With MACE-MPA-0 (machine-learned potential), we obtain for Sc3InGa2N6 (Cm) an incompressibility of 195 GPa.
Calculations on In8P3As5 (Pm) (biaxial ε∥ = +1%, (001) plane) with DFT (PBEsol) yield an elastic strain energy of 1.909 meV per atom and a mean in-plane stress σ∥ (positive = tensile) of 1.101 GPa.
With DFT (PBEsol), we obtain for K4CrPtF12 (R-3m) (remark: doubtful) a density of states within about 0.4 eV of the Fermi energy of 0.220 states/eV per atom and a spin polarisation in the vicinity of the Fermi level of 96.54 %.
With HSE06 hybrid DFT, we obtain for Hg7S5Se2 (I-4m2) a calculated lowest direct bandgap of 0.202 eV.
Calculations on ScGaAlN3 (Imm2) (+1% biaxial strain in the (001) plane) with DFT (PBE) yield an elastic strain energy of 2.901 meV per atom and a mean in-plane stress σ∥ (positive = tensile) of 4.728 GPa.
With DFT (PBEsol), we obtain for BaSrZrSnO6 (P4_2/m) a calculated lowest direct bandgap of 4.091 eV.
Calculations on SiGe (I-4m2) (on the lattice of SiSn) with DFT (PBE) yield a density of states within about 0.2 eV of the Fermi energy of 0.460 states/eV per atom and an average band velocity magnitude at EF of 11.64 10⁵ m/s.
Calculations on TaSi4C5 (R3m) with PET-OMat-S (machine-learned potential) yield an incompressibility of 201 GPa.
Calculations on Ni4GeSi3 (Pm) with PET-OMat-S (machine-learned potential) (remark: without LO-TO splitting) yield an ω_max(Γ) of 391 cm^-1.
Calculations on Sc2Cd3SnO8 (Cm) with DFT (PBEsol) yield a calculated Eg of 1.03 eV.
With PET-OMat-S (machine-learned potential), we obtain for InAlPAs (R3m) ((0001) plane strained biaxially by +3%, remaining dimensions unchanged) an elastic strain energy of 19.46 meV per atom and a mean in-plane stress σ∥ (positive = tensile) of 3.888 GPa.
Calculations on Hf3S4Se2 (P3m1) with optB86b-vdW yield an average volume per atom of 23.0 Å3/atom.
With DFT (PBE), we obtain for MnZnCl4 (Cmmm) a magnetic moment of 0.83 μ_B/atom.
Calculations on TaNb3Co12 (Pmm2) with DFT (PBEsol) yield a unit-cell parameter a of 4.102 Å, a b of 5.107 Å, a c of 8.846 Å, a density of 10.46 g/cm3, a mean distance to the closest neighbouring atom of 2.456 Å and a shortest Ta–X distance (X in the first shell) of 2.555 Å.
With PW91, we obtain for B20 CoSi (P2_13) an average volume per atom of 11.0 Å3/atom.
With PET-OMat-S (machine-learned potential), we obtain for Ti3Mo2Cu5 (P3m1) an average volume per atom of 14.3 Å3/atom.